Computed values

formula	space group	method	calculated electronic band gap [eV]
Ag2CS3	P21/m	HSE	0.8
BeCuF<sub>4</sub>	P2<sub>1</sub>/c, #14	MS2	1.6